Calculated properties

Ag4 Al1 Zn1 [Cmmm] by r²SCAN -> unscreened plasma energy of the conduction electrons 8.31 eV, minimum unscreened plasma energy over polarizations 7.61 eV, localised surface plasmon Q factor (−ε1/ε2) for 633 nm light 2.5, solar absorptance of an opaque sample 20 %, T_lum (film thickness 10 nm) 46 %, hyperbolic window width 0.00 eV
Ag1 Al1 Au1 Sc1 [F-43m] by r²SCAN -> unscreened plasma energy of the conduction electrons 4.96 eV, lowest plasmon excitation energy 12.57 eV, localised surface plasmon Q factor (−ε1/ε2) for 633 nm light 0.14, solar absorptance of an opaque sample 44 %, T_lum (film thickness 10 nm) 29 %, interband ε2 averaged over 800–2500 nm 23
O6 Pt1 Rh2 Zn1 [Cmmm] by r²SCAN -> unscreened plasma energy of the conduction electrons 2.14 eV, minimum unscreened plasma energy over polarizations 1.27 eV, solar absorptance of an opaque sample 68 %, T_lum (film thickness 10 nm) 59 %, hyperbolic window width 0.00 eV, interband ε2 averaged over 800–2500 nm 11
Ag2 Ba1 In1 Mg1 [I-4m2] by r²SCAN -> unscreened plasma energy of the conduction electrons 4.80 eV, minimum unscreened plasma energy over polarizations 3.68 eV, lowest plasmon excitation energy 8.17 eV, localised surface plasmon Q factor (−ε1/ε2) for 633 nm light 1.5, solar absorptance of an opaque sample 29 %, T_lum (film thickness 10 nm) 45 %
La1 P2 Pt2 Sr1 [P63/mmc] by r²SCAN -> unscreened plasma energy of the conduction electrons 3.81 eV, minimum unscreened plasma energy over polarizations 0.58 eV, lowest plasmon excitation energy 13.95 eV, solar absorptance of an opaque sample 53 %, T_lum (film thickness 10 nm) 47 %, hyperbolic window width 0.30 eV
La5ZnAl4 [P4/mmm] by r²SCAN -> unscreened plasma energy of the conduction electrons 3.04 eV, minimum unscreened plasma energy over polarizations 2.88 eV, lowest plasmon excitation energy 11.94 eV, localised surface plasmon Q factor (−ε1/ε2) for 633 nm light 0.12, solar absorptance of an opaque sample 39 %, T_lum (film thickness 10 nm) 17 %
HfIr6Al5 [Immm] by r²SCAN -> unscreened plasma energy of the conduction electrons 4.29 eV, minimum unscreened plasma energy over polarizations 2.68 eV, lowest plasmon excitation energy 22.81 eV, solar absorptance of an opaque sample 46 %, T_lum (film thickness 10 nm) 33 %, hyperbolic window width 0.00 eV
AgPd2Te6 [C2/m] by r2SCAN+rVV10 -> unscreened plasma energy of the conduction electrons 3.42 eV, minimum unscreened plasma energy over polarizations 1.90 eV, lowest plasmon excitation energy 16.22 eV, localised surface plasmon Q factor (−ε1/ε2) for 633 nm light 0.28, solar absorptance of an opaque sample 41 %, T_lum (film thickness 10 nm) 28 %
Mg2Pd5InSi2 [P4/mbm] by r²SCAN -> unscreened plasma energy of the conduction electrons 4.11 eV, minimum unscreened plasma energy over polarizations 3.39 eV, lowest plasmon excitation energy 17.08 eV, localised surface plasmon Q factor (−ε1/ε2) for 633 nm light 0.25, solar absorptance of an opaque sample 36 %, T_lum (film thickness 10 nm) 32 %
Cr1 Hf2 Pd1 [P4/mmm] by r²SCAN -> unscreened plasma energy of the conduction electrons 4.67 eV, minimum unscreened plasma energy over polarizations 4.61 eV, lowest plasmon excitation energy 13.21 eV, localised surface plasmon Q factor (−ε1/ε2) for 633 nm light 0.07, solar absorptance of an opaque sample 43 %, T_lum (film thickness 10 nm) 25 %
eta carbide (Fe2C) by r²SCAN -> unscreened plasma energy of the conduction electrons 3.90 eV, minimum unscreened plasma energy over polarizations 3.56 eV, lowest plasmon excitation energy 12.73 eV, solar absorptance of an opaque sample 44 %, T_lum (film thickness 10 nm) 23 %, hyperbolic window width 0.00 eV
Ag1 S2 Ti1 [P63/mmc] by r²SCAN -> unscreened plasma energy of the conduction electrons 3.41 eV, minimum unscreened plasma energy over polarizations 3.22 eV, lowest plasmon excitation energy 10.86 eV, threshold photon energy ħω_ib for interband absorption 0.33 eV, solar absorptance of an opaque sample 63 %, T_lum (film thickness 10 nm) 55 %
Bi1 Sn1 [C2/m] by r2SCAN+rVV10 -> unscreened plasma energy of the conduction electrons 8.65 eV, minimum unscreened plasma energy over polarizations 8.21 eV, lowest plasmon excitation energy 14.03 eV, localised surface plasmon Q factor (−ε1/ε2) for 633 nm light 2.0, solar absorptance of an opaque sample 13 %, T_lum (film thickness 10 nm) 18 %
Ca2GaGe3 [Fmmm] by r²SCAN -> unscreened plasma energy of the conduction electrons 4.89 eV, minimum unscreened plasma energy over polarizations 2.80 eV, lowest plasmon excitation energy 13.49 eV, localised surface plasmon Q factor (−ε1/ε2) for 633 nm light 0.19, solar absorptance of an opaque sample 44 %, T_lum (film thickness 10 nm) 34 %
Ca2 Cu3 Ga6 [P-62m] by r²SCAN -> unscreened plasma energy of the conduction electrons 4.12 eV, minimum unscreened plasma energy over polarizations 3.35 eV, lowest plasmon excitation energy 13.48 eV, localised surface plasmon Q factor (−ε1/ε2) for 633 nm light 0.44, solar absorptance of an opaque sample 34 %, T_lum (film thickness 10 nm) 24 %
La2RhCuGe2 [P-6m2] by r²SCAN -> unscreened plasma energy of the conduction electrons 3.75 eV, minimum unscreened plasma energy over polarizations 1.92 eV, lowest plasmon excitation energy 13.00 eV, localised surface plasmon Q factor (−ε1/ε2) for 633 nm light 0.33, solar absorptance of an opaque sample 44 %, T_lum (film thickness 10 nm) 42 %
Mg1 Ni4 Rh1 [F-43m] by r²SCAN -> unscreened plasma energy of the conduction electrons 4.17 eV, lowest plasmon excitation energy 7.89 eV, localised surface plasmon Q factor (−ε1/ε2) for 633 nm light 0.21, solar absorptance of an opaque sample 34 %, T_lum (film thickness 10 nm) 20 %, interband ε2 averaged over 800–2500 nm 49
Cu1 Pt4 [R-3m] by r²SCAN -> unscreened plasma energy of the conduction electrons 7.44 eV, minimum unscreened plasma energy over polarizations 5.88 eV, localised surface plasmon Q factor (−ε1/ε2) for 633 nm light 0.94, solar absorptance of an opaque sample 22 %, T_lum (film thickness 10 nm) 20 %, hyperbolic window width 0.00 eV
Au1 In1 Y1 [P63/mmc] by r²SCAN -> unscreened plasma energy of the conduction electrons 5.70 eV, minimum unscreened plasma energy over polarizations 5.05 eV, lowest plasmon excitation energy 12.45 eV, localised surface plasmon Q factor (−ε1/ε2) for 633 nm light 0.31, solar absorptance of an opaque sample 36 %, T_lum (film thickness 10 nm) 25 %
Bi2 C1 Ni4 [I4/mmm] by r²SCAN -> unscreened plasma energy of the conduction electrons 4.80 eV, minimum unscreened plasma energy over polarizations 4.38 eV, lowest plasmon excitation energy 16.98 eV, solar absorptance of an opaque sample 39 %, T_lum (film thickness 10 nm) 17 %, hyperbolic window width 0.00 eV
Ag1 Cu1 In1 La1 [F-43m] by r²SCAN -> unscreened plasma energy of the conduction electrons 4.18 eV, lowest plasmon excitation energy 11.67 eV, localised surface plasmon Q factor (−ε1/ε2) for 633 nm light 0.79, solar absorptance of an opaque sample 40 %, T_lum (film thickness 10 nm) 36 %, interband ε2 averaged over 800–2500 nm 34
Pd2 Sc1 Y3 [Immm] by r²SCAN -> unscreened plasma energy of the conduction electrons 2.92 eV, minimum unscreened plasma energy over polarizations 1.77 eV, lowest plasmon excitation energy 11.19 eV, localised surface plasmon Q factor (−ε1/ε2) for 633 nm light 0.45, solar absorptance of an opaque sample 46 %, T_lum (film thickness 10 nm) 38 %
Hf3 In1 N2 [P63/mmc] by r²SCAN -> unscreened plasma energy of the conduction electrons 3.04 eV, lowest plasmon excitation energy 15.11 eV, localised surface plasmon Q factor (−ε1/ε2) for 633 nm light 0.10, solar absorptance of an opaque sample 42 %, T_lum (film thickness 10 nm) 21 %, hyperbolic window width 0.00 eV
Ag1 Se2 [C2/m] by r2SCAN+rVV10 -> unscreened plasma energy of the conduction electrons 2.18 eV, minimum unscreened plasma energy over polarizations 0.98 eV, lowest plasmon excitation energy 17.22 eV, solar absorptance of an opaque sample 57 %, T_lum (film thickness 10 nm) 53 %, hyperbolic window width 0.03 eV